Simulation summary

scalar-relativistic Hartree-Fock gives a free pair of neutral arsenic and yttrium atoms (lowest state found, referenced to the free atoms) (remark: not checked against measurements) a V(r = 0.3 Å) of 8231.3 eV, a V(r = 0.35 Å) of 5572.1 eV, a V(r = 0.4 Å) of 3859.1 eV, a V(r = 0.45 Å) of 2761.4 eV, a V(r = 0.5 Å) of 2047.9 eV and a V(r = 0.6 Å) of 1116.5 eV. r2SCAN predicts that the Σ11 (554)/(-1-18)[1-10] asymmetric tilt grain boundary in bcc Ta (remark: not checked against measurements; may depend on the cell's size) has a work of separation of 4.30 J m-2. r2SCAN predicts that Pd on Si's site in 3C-SiC in F-43m has a nearest-neighbour Pd–C distance, charge state +2 of 2.02 angstrom, a distance of the Pd atom from the lattice site, charge +2 of 0.02 angstrom, a nearest-neighbour Pd–C distance, charge state +1 of 2.04 angstrom, a distance of the Pd atom from the lattice site, charge +1 of 0.01 angstrom, a nearest-neighbour Pd–C distance, charge state 0 of 2.05 angstrom and a distance of the Pd atom from the lattice site, charge 0 of 0.01 angstrom. transition-state theory on r2SCAN+rVV10 gives the reaction [C5H7O2]* + Ru(dmbd)(CO)3 → [C5H7O2]Ru(dmbd)(CO)2* + CO (Ru(dmbd)(CO)3 = tricarbonyl(2,3-dimethylbutadiene)ruthenium) at a full inhibitor layer of acetylacetone (enol) (bound by Hacac + NH2* → C5H7O2* + NH3; 3.4 per nm²), less one molecule per cell, on a-Si3N4 slab terminated by NH2 (4.3 nm⁻²) and NH (4.3 nm⁻²) (supercell area 1.16 nm², p_gas = 10 Pa) (remark: not checked against measurements; its edge-sharing tetrahedra may be unusually reactive; one patch of a glass that a learned potential made; the slab has a lower form; with estimated vibrations) an Ea,des of the gaseous product at 250 °C (Arrhenius) of 0.15 eV, a log10 of the prefactor of desorption of the gaseous product in s⁻¹ at 250 °C of 14.2 and a log10 k in s⁻¹ for the product desorption step at 250 °C of 12.7. r2SCAN+rVV10 gives the reaction HfCpCl3 → C5H4Cl3Hf* + H* (by C-H scission; HfCpCl3 = trichloro(cyclopentadienyl)hafnium) on clean Mo(110) surface (surface cell area 1.12 nm²) (remark: not checked against measurements; other bonds change too) an annealed-surface reaction energy, separated reactants to adsorbed products of -3.59 eV. r2SCAN+rVV10 gives substitutional Cd on the W site (CdW) in 2H-tungsten diselenide (remark: the spin is unsure) a no. of unpaired electrons for defect charge +1 of 1, a no. of unpaired electrons for defect charge 0 of 0.0, a no. of unpaired electrons for defect charge -1 of 1, a m_loc(Cd), q = +1, PAW-sphere projection of 0.02 μ_B and a m_loc(Cd), q = -1, PAW-sphere projection of 0.01 μ_B. r2SCAN+rVV10 gives the etch step (*Si)GeH2Cl + HCl(g) → *SiH + GeH2Cl2(g) (HCl breaking the last Ge-Si back bond) on Si(111), with one H on each top Si atom (1.15 nm² cell) a ZPE correction to the activation energy from the adsorbed state of -0.06 eV, a ZPE(TS) − ZPE(separated reactants) of -0.02 eV, a ΔZPE for reactant adsorption of 0.04 eV and a ZPE contribution to the overall reaction energy (reactants and products both separated) of 0.05 eV. HISS gives Co on Hf's site in HfZrO4 in Pc (net spin 2 μB at charge +1 and 3 μB at charge 0, in a metastable form at charge 0) (remark: the same atoms are lower as another defect; a lower electronic state was found; the host also self-traps holes; from an extrapolated curve; such barriers missed their lab check, and real ones can be far lower) a classical hole trapping barrier from configuration-coordinate potential energy curves, defect charge 0 before capture of 0.00 eV.